Calculated properties

[DFT-r2SCAN] Ru3Ta on Al2O3 (remark: a learned potential made the glass; this method failed a lab check: effective work function on HfO₂): effective work function = 4.246 eV
[DFT-r2SCAN] largely disordered Rh3Zr on ZrO2, interfacial oxygen 7 nm⁻² (remark: a learned potential made the glass; this method failed its lab check): effective work function = 4.719 eV